Simulation summary

tetragonal MgPd5As in P4/mmm
functional: r2SCAN
magnetic moment: 0.00 μB/atom